formula, symmetry, method, bulk modulus K [GPa]
CuPtAl12, #148, EAM (force field), 75